Simulation summary

Formula, Case, Theory, Remark, Isotropic hyperfine interaction with the ²⁹Si nucleus [MHz], Silicon-29 dipolar hyperfine coupling constant (A∥ − A_iso)/2 [MHz]
4H-silicon carbide, "Ga–Mg defect pair (Ga_Si–Mg_Si), 4H polytype, charge 0, spin 3/2, on the hexagonal site of Si and the quasi-cubic site of Si, about Cs symmetry, nucleus: Si with 4 C at 1.82 to 1.89 Å, 1.82 Å from the atom with the most spin, mean of 2 alike", HSE06, the isotropic part lacks core polarization, 10.7, -0.36
silicon (Si), "S–Sb defect pair (S_Si–Sb_Si), charge 0, spin 1/2, about C3v symmetry, nucleus: Si with 4 Si at 2.35 to 2.36 Å, 3.86 Å from the atom with the most spin, mean of 3 alike", DD-PBE0 on HSE06 geometries, the cell is far too small for this state; the isotropic part lacks core polarization, -17.2, -0.68